cubic AlN in #216, at a pressure of 12 GPa | evGW0@r2SCAN | calculated energy gap 5.34 eV [experiment: AlN (zinc blende, F-43m) at ambient pressure: band gap = 5.34 eV (indirect)]
C3H5P3O8 in #36 | HISS | calculated energy gap 7.39 eV
Hf4Mn in #72, (001)-plane biaxial strain: +1% | AM05 | calculated energy gap 0.00 eV
GaInPt4Y2 in #164 | M06-SX | calculated energy gap 0.00 eV
Co6FeMn in #47 | HSE06 hybrid DFT | calculated energy gap 0.00 eV
FeGa2HfMn in #119 | DFT-LDA | calculated energy gap 0.00 eV
CuS in #12 | r2SCAN meta-GGA | calculated energy gap 0.00 eV
β-acetonitrile (C2H3N), at a pressure of 2 GPa | evGW0@r2SCAN | calculated energy gap 10.51 eV
BMgNPd in #129 | r2SCAN meta-GGA | calculated energy gap 0.00 eV
CsScSe2 in C2/c | r2SCAN meta-GGA | calculated energy gap 2.36 eV
B3GaN4 in #44, at a pressure of 2 GPa | GFN1-xTB (tight binding) | calculated energy gap 0.76 eV
CsO4Rb2Re in #82 | B1WC | calculated energy gap 3.26 eV